First-principles data

- AgVNO5 (space group C2/m): r2SCAN+U+rVV10 calculated band gap 0.71 eV
- CaCoTeO5 (space group C2/c): r2SCAN+U heat of formation -1.87 eV/atom
- GaSn3As5 (space group P-4): r2SCAN+rVV10 heat of formation -0.14 eV/atom
- NiN2O2F4 (space group C2/m): r2SCAN+rVV10 crystallographic density Dx 3.16 g cm⁻³, cohesive energy of the solid 3.73 eV/atom
- BaGd2O4 (space group Pnma): DFT (r2SCAN) crystallographic density Dx 7.57 g cm⁻³, energy above the lowest-energy combination of other phases -32 meV per atom, cohesive energy of the solid 6.54 eV/atom
- Co6AgAl (space group R-3m): DFT (r2SCAN) shear modulus 73 GPa, Young's modulus E 192 GPa
- Ca5MgFe4(CO2)2(CO3)12 (space group P-1): r2SCAN+U shear modulus 14 GPa, Young's modulus E 37 GPa
- ZrMo2O6 (space group P21/c): DFT (r2SCAN) mean atomic volume 11.6 Å³ per atom
- Cu2ZnGeS4 (space group P-42m): derived from AFQMC on cohesion (with the RPA's size correction) correlation energy contribution to cohesion 1.75 eV/atom
- Ni3GeO5 (space group R-3m): r2SCAN+U (remark: the magnetic order is undecided) magnetization 0.20 T, energy gain of the FM state over the most stable alternative spin configuration -51 meV per magnetic atom
- SnTaO4 (space group C2/c): r2SCAN+rVV10 mean atomic volume 12.6 Å³ per atom
- Cs5KAsI3 (space group P2_1/m): DFT (r2SCAN) crystallographic density Dx 3.35 g cm⁻³, energy above the lowest-energy combination of other phases 74 meV per atom, cohesive energy of the solid 2.27 eV/atom
- GeWO5 (space group P4/n): the learned potential PET-MAD, at its own relaxed structure and not DFT's mean atomic volume of the MLFF-optimized structure 12.19 Å³ per atom, formation energy ΔEf with structures relaxed and evaluated by a machine-learned interatomic potential -2.060 eV/atom, formation energy with respect to competing phases, with relaxations and energies from the same ML interatomic potential 39 meV per atom
- SrZnNiO3 (space group Pmmm): r2SCAN+U crystallographic density Dx 6.03 g cm⁻³
- K6Hg3PbSn2 (space group Cmcm): HSE06 with spin-orbit coupling minimum direct gap minus fundamental gap from HSE06 with spin-orbit coupling 0.09 eV, HSE06 band gap reduction due to spin-orbit coupling -0.48 eV, Eg (HSE06, no SOC) 0.00 eV
- Li3Mg2Ni2RuO8 (space group Cmm2), (100)-oriented surface: r2SCAN+U specific surface energy 1.81 J m⁻²